Calculated properties

Task: estimate the binary-encounter-Bethe (BEB) theory on Hartree-Fock orbitals with an ωB97M-V threshold result for gaseous SiCl(OH)3 (name: chlorotrihydroxysilane) (remark: this method missed its lab check).
Answer: peak total electron-impact ionization cross section 10.3 Å²

Task: estimate the binary-encounter-Bethe (BEB) theory on Hartree-Fock orbitals with an ωB97M-V threshold result for gaseous YH(NMe2)2 (name: bis(dimethylamido)hydridoyttrium) (remark: not checked against measurements).
Answer: peak total electron-impact ionization cross section 20.8 Å² and electron energy at the peak of the ionization cross section 73 eV

Task: estimate the binary-encounter-Bethe (BEB) theory on Hartree-Fock orbitals with an ωB97M-V threshold result for gaseous PbF2 (name: lead difluoride) (remark: this method missed its lab check; too low, as an outer core shell is left out).
Answer: peak total electron-impact ionization cross section 5.27 Å²

Q: What does binary-encounter-Bethe (BEB) theory on G0W0 levels//ωB97X-D3(BJ) give for gaseous CoCl(CO)2 (name: dicarbonylchlorocobalt) (remark: not checked against measurements)?
A: The peak total electron-impact ionization cross section is 12.8 Å² and the electron energy at the peak of the ionization cross section is 94 eV.

Task: estimate the binary-encounter-Bethe (BEB) theory on G0W0 levels//ωB97X-D3(BJ) result for gaseous Si(OMe)2(OEt) (name: ethoxodimethoxosilicon) (remark: this method missed its lab check).
Answer: peak total electron-impact ionization cross section 20.1 Å²

Q: What does binary-encounter-Bethe (BEB) theory on G0W0 levels//ωB97X-D3(BJ) give for gaseous Mn(OH)2 (name: dihydroxomanganese) (remark: not checked against measurements)?
A: The peak total electron-impact ionization cross section is 8.13 Å² and the electron energy at the peak of the ionization cross section is 95 eV.

Task: estimate the binary-encounter-Bethe (BEB) theory on G0W0 levels//ωB97X-D3(BJ) result for gaseous AlMe(iBu) (name: isobutyl(methyl)aluminium) (remark: this method missed its lab check).
Answer: peak total electron-impact ionization cross section 19.2 Å²

Task: estimate the binary-encounter-Bethe (BEB) theory on G0W0 levels//ωB97X-D3(BJ) result for gaseous WCp(CO)2(NO) (name: dicarbonyl(cyclopentadienyl)(nitrosyl)tungsten) (remark: not checked against measurements).
Answer: peak total electron-impact ionization cross section 26.8 Å² and electron energy at the peak of the ionization cross section 78 eV

Task: estimate the binary-encounter-Bethe (BEB) theory on G0W0 levels//ωB97X-D3(BJ) result for gaseous CoCp(vtms) (name: (cyclopentadienyl)(vinyltrimethylsilane)cobalt) (remark: not checked against measurements).
Answer: peak total electron-impact ionization cross section 34.4 Å² and electron energy at the peak of the ionization cross section 76 eV

Q: What does binary-encounter-Bethe (BEB) theory on G0W0 levels//ωB97X-D3(BJ) give for gaseous Ga(SH) (name: (sulfanyl)gallium) (remark: this method missed its lab check)?
A: The peak total electron-impact ionization cross section is 8.15 Å².

Q: What does binary-encounter-Bethe (BEB) theory on Hartree-Fock orbitals with an ωB97M-V threshold give for gaseous PCl2(NHMe) (name: dichloro(methylamino)phosphine) (remark: this method missed its lab check)?
A: The peak total electron-impact ionization cross section is 14.1 Å².

Task: estimate the binary-encounter-Bethe (BEB) theory on G0W0 levels//ωB97X-D3(BJ) result for gaseous InMe(OH) (name: hydroxo(methyl)indium) (remark: this method missed its lab check).
Answer: peak total electron-impact ionization cross section 10.1 Å²